Simulation summary

Compound & Space group & Case & Theory & Result \\
\hline
In4Ga3Sb7 & I-4m2 & Ge substituting for Ga (site 2 of 2), 1 in 6 & HSE & calculated gap between the highest occupied and lowest unoccupied levels 0.000 eV \\
Hg2AsCl2 & C2/m & neutral As monovacancy (site 2 of 2), 40-atom cell & HSEsol & calculated gap between the highest occupied and lowest unoccupied levels 0.108 eV; largest local spin magnetic moment μ_spin 0.093 μ_B \\
MoZrO5 & C2/c & substitutional N impurity at the O site (site 2 of 3), 10% N & SCAN0 & calculated gap between the highest occupied and lowest unoccupied levels 3.205 eV; total magnetization of the cell 1 μ_B; largest local spin magnetic moment μ_spin 0.397 μ_B \\
CaInAlF6 & P312 & Cu substituting for Ca, 1 in 6 & HSEsol & calculated gap between the highest occupied and lowest unoccupied levels 2.900 eV; total magnetization of the cell 1 μ_B; largest local spin magnetic moment μ_spin 0.836 μ_B \\